First-principles data

| Compound | Symmetry | Case | Functional | Result |
|---|---|---|---|---|
| HfZr3Nb | P-1 | - | r2SCAN | N(E) within ~0.2 eV of EF 1.168 states/eV per atom |
| Zr4Cu3 | I4/mmm | (101) surface, 12.7 Å film | LDA | N(E) within ~0.2 eV of EF 0.860 states/eV per atom |
| HfZrPt2S8 | P2/m | - | HSE06+D3 | calculated VBM–CBM gap 1.5 eV |
| MgZn3C4N8 | C2 | - | r2SCAN | alloy formation enthalpy from the I-42d parent compounds ZnCN2 and MgCN2 1.113 meV/atom |